DFT results

When Cr2Rh3 (Cmcm) is calculated with r2SCAN meta-GGA, the magnetic moment is 0.00 μB per atom. We ran r2SCAN meta-GGA on TiCoRuAl (F-43m) and found that its formation energy is -0.74 eV per atom. We ran r2SCAN+rVV10 on SiAsS (P-1) and found that its volume is 23.2 Å³ per atom. When Rb2CaF4 (I4/mmm) is calculated with HSE06 hybrid DFT, the calculated band gap is 8.17 eV. We ran r2SCAN meta-GGA on Cu4MnSe4 (I-42m) and found that its bulk modulus is 68 GPa. When the (101) facet of CuBSeS (I2_12_12_1) is calculated with r2SCAN meta-GGA, the surface energy is 0.48 J/m². When the (10-11) facet of Pd4Al3Ge (R3) is calculated with r2SCAN meta-GGA, the surface energy is 1.29 J/m². When Zr2RuAl3 (P6_3/mmc) is calculated with r2SCAN meta-GGA, the volume is 17.1 Å³ per atom. We ran r2SCAN meta-GGA on Ti4TaC4 (I4/m) and found that its shear modulus is 160 GPa and its Young's modulus is 389 GPa. We ran derived from the RPA on the spins' coupling (on r2SCAN+U's orbitals) on La2Co2O3Se2 (I4/mmm) and found that its lead of the best antiparallel order over parallel spins by the RPA is 22 meV per magnetic atom. We ran r2SCAN+rVV10 on Na3AsS4 (I-43m) and found that its shear modulus is 7 GPa and its Young's modulus is 19 GPa. We ran r2SCAN meta-GGA on Mn3Pt5 (Cmmm) and found that its bulk modulus is 200 GPa. When Ti4Cu2O (Fd-3m) (double counting: fixed, kelvin: 600) is calculated with r2SCAN+DMFT at 600 K with a fixed double counting, paramagnetic, the paramagnet's gap by DMFT is 0.0 eV, the mass enhancement by DMFT is 1.47 and the paramagnet's largest lasting local moment along one axis by DMFT is 0.37 μB. We ran HSE06 hybrid DFT on spinel ZnFeCrO4 (Imma) and found that its largest atomic moment is 4.04 μB, its magnetisation is 0.32 T and its lead of parallel spins over the best other order is -34 meV per magnetic atom. We ran diffusion Monte Carlo on cohesion (with LDA's fixed nodes) on cubic double perovskite Sr2AlSbO6 and found that its cohesive energy by diffusion Monte Carlo is 5.471 eV per atom. We ran r2SCAN+DMFT at 600 K with a fixed double counting on MnNiSi2 (P2_1) (double counting: fixed, kelvin: 600) and found that its magnetic ions' share of the states at the poorer edge of the gap by DMFT, taken as 0 if there is no gap or a wide band sets it is 0.00 %. When Al4SnO8 (C2/m) is calculated with r2SCAN meta-GGA, the shear modulus is 95 GPa and the Young's modulus is 243 GPa. We ran r2SCAN, under hydrostatic pressure on B20 RuGe (P2_13) and found that its bulk modulus under hydrostatic pressure is 186 GPa. We ran r2SCAN+rVV10 on PtIn5 (I4/mcm) (without spin polarization) and found that its bulk modulus is 76 GPa. When YMnNi4 (F-43m) is calculated with r2SCAN meta-GGA, the formation energy is -0.31 eV per atom. When FeCo10B3 (Fm-3m) is calculated with r2SCAN meta-GGA, the magnetic moment is 1.24 μB per atom. We ran r2SCAN+rVV10 on BaSrNI (R-3m) and found that its shear modulus is 24 GPa and its Young's modulus is 61 GPa. When the (20-21) facet of Zr2SnC MAX phase is calculated with r2SCAN meta-GGA, the surface energy is 1.71 J/m². We ran r2SCANh on mullite-type PbAlO(BO3) and found that its magnetic moment is 0.00 μB per atom.